[DFT-r2SCAN] MoAl in Cmmm, +3% uniaxial strain along [100]: average volume per atom = 15 A^3/atom